Calculated properties

Al5P2As3 (space group R3m) was studied in HSEsol, where its calculated E_g (direct) equals 2.948 eV. SnGe2Si3N8 (space group Pm) (-1.2% biaxial strain in the (010) plane) was studied in r2SCAN meta-GGA, where its cell volume per atom equals 11.6 Å^3/atom. Within DFT (PBEsol), Ir3La (space group R-3m, rhombohedral) is found to have a cell volume per atom of 18.1 Å^3/atom. cubic Laves phase PbAu2 (under biaxial strain of +3.6% in the (110) plane) was studied in DFT-LDA, where its energy difference ΔE with respect to the unstrained lattice equals 23.96 meV/atom and its average in-plane stress (tensile positive) equals 4.910 GPa. HfSiO4 (space group P-421m, tetragonal) (under 2.5 GPa pressure) was studied in DFT (PBEsol), where its conduction-band effective mass equals 1.57 m₀. Within r2SCAN meta-GGA, AlGaAu (space group F-43m, cubic) is found to have a cell volume per atom of 18.3 Å^3/atom. Pb2ZrTiO6 (space group I4/m) was studied in BLYP, where its reciprocal of the direction-averaged inverse hole effective mass equals 0.803 m₀. NiTi2HfSi4 (space group Pm, monoclinic) was studied in r2SCAN meta-GGA (remark: doubtful: it includes the strain energy of another functional's geometry), where its E_f equals -0.52 eV atom⁻¹. ordered LiCl0.8Br0.2 (space group Immm, orthorhombic) (under biaxial strain of +2.4% in the (010) plane) was studied in HSE06@PBE, where its calculated bandgap equals 6.72 eV. Within GW (G0W0 from PBEsol), AlBN2 (space group P3m1) (-3% biaxial strain in the (0001) plane) is found to have a calculated E_g (direct) of 6.158 eV. Within DFT (PBE), ordered FeSe0.5Te0.5 (space group P-6m2, hexagonal) is found to have a magnetic moment per atom of 0.83 Bohr magnetons per atom. Within DFT (PBE), InTi (space group P4/mmm, tetragonal) (uniaxial strain ε = +1.5% along [100]) is found to have a cell volume per atom of 19.4 Å^3/atom. Within DFT (PBEsol), wurtzite Si0.5Ge0.5 (space group P63mc, hexagonal) (+3.6% biaxial strain parallel to (0001), zero out-of-plane strain) is found to have an energy difference ΔE with respect to the unstrained lattice of 33.32 meV/atom and an average in-plane stress (tensile positive) of 6.336 GPa. Within CHGNet 0.3.0 (machine-learned potential), Ni2PdIn3 (space group Cmmm) (+1% biaxial strain in the (001) plane) is found to have a cell volume per atom of 18.8 Å^3/atom. cubic perovskite CsCdF3 (space group Pm-3m) was studied in PBE+SOC, where its cell volume per atom equals 18.4 Å^3/atom. Within r2SCAN meta-GGA, β-NaS (space group P63/mmc, hexagonal) (+3% biaxial strain parallel to (0001), zero out-of-plane strain) is found to have a mean nearest-neighbour (NN) spacing of 2.545 Å, a smallest first-neighbour distance of sulfur of 2.153 Å and a d_max from S to its first coordination shell of 2.153 Å.